When the BiSb3Se6(10-2) surface (space group P21/m) is calculated with r2SCAN+rVV10, the surface energy is 0.25 J/m2.
When the Bi3Sr5O12(-112) surface (space group P-1) is calculated with r²SCAN, the surface energy is 0.90 J/m2.
We ran r2SCAN+rVV10 on the WCa35N12Te18(2-10) surface (space group P1) and found that its surface energy is 0.72 J/m2.
We ran r²SCAN on the ZnNi8Si2(103) surface (space group Immm) (without spin polarization) and found that its surface energy is 2.33 J/m2.
When the Pd5B(12-1) surface (space group P21/c) is calculated with r²SCAN, the surface energy is 1.69 J/m2.
We ran RPBE on the (31-2) surface of In2Sn5Bi2 (space group C2/m) and found that its surface energy is 0.16 J/m2.
We ran r2SCAN+U+rVV10 on the orthorhombic VCrO4(001) surface (space group Cmcm) and found that its surface energy is 1.32 J/m2.
When the CuYSe2(11-1) surface (space group P21/c) is calculated with r²SCAN, the surface energy is 0.47 J/m2.